Calculated properties

Formula & Symmetry & System & Functional & Mean distance to the nearest neighbour [Å] & Distance between the film's outermost nuclei [Å] & Shortest distance between two atoms [Å] \\
\hline
TiV$_{2}$WN$_{2}$ & #44 & (010) facet, 8.4 Å film & DFT (r2SCAN) & 1.993 & 6.766 & 1.955 \\